DFT (r2SCAN) gives Li2GaAlO4 (I-4) a lowest zone-center optical phonon frequency (negative if imaginary) of 257.0 cm-1. AFQMC gives Ba2SrB2O6 (R-3m) a cohesive energy of 6.168 eV per atom. HSE06+D3(BJ) predicts that LiO8 (C2/m) has a calculated VBM–CBM gap of 0.0 eV. rev-vdW-DF2 gives BaCO3 (R3m) (+1% biaxial strain in the (0001) plane, other dimensions held) a strain energy of 1.001 meV/atom and an average in-plane normal stress (+ tensile, − compressive) of 1.633 GPa. MS0 gives ordered Cs0.5Rb0.5CaBi (P4mm) a formation enthalpy of -0.7 eV per atom. hybrid DFT (HSE06) predicts that HfNb3Ru2N6 (P3m1) has a calculated VBM–CBM gap of 0.0 eV. DFT (r2SCAN) gives Na3SrCa2AsSb2 (Amm2) a CBM effective mass of 0.28 m_0. hybrid DFT (HSE06) gives Al8CoPtNi2 (C2/m) (remark: doubtful: the cell and its end members may not have kept one structure) an excess enthalpy over a mechanical mixture of Cmmm Al4PtNi and Cmmm Al4CoNi of 21.78 meV/atom. MACE-MPA-0 (machine-learned potential) predicts that InB3SbAs3 (Pm) has an average volume per atom of 18 Å3/atom. PET-OMAD-S (machine-learned potential) gives Al3As2Sb (I-4m2) (external pressure of 2 GPa) an average volume per atom of 24 Å3/atom. DFT-PBEsol predicts that SiGe5O12 (P1) has an average ε_∞ of 3.067 and a zero-frequency electronic refractive index (directional average) of 1.751. DFT (r2SCAN) gives Ga5N4As (Imm2) a formation enthalpy of -0.4 eV per atom.